Calculated properties

Sr2HfTiO6 (Fm-3m)
functional: DFT-PBEsol
remark: doubtful: the cell and its end members may not have kept one structure
alloy formation enthalpy from the Pm-3m parent compounds SrTiO3 and SrHfO3: 3.910 meV atom⁻¹